Computed values

| crystal | symmetry | method | D(E) averaged from about 0.2 eV below to about 0.2 eV above EF [states/eV per atom] |
|---|---|---|---|
| PbSiSn2 | R3m | PBE | 0.123 |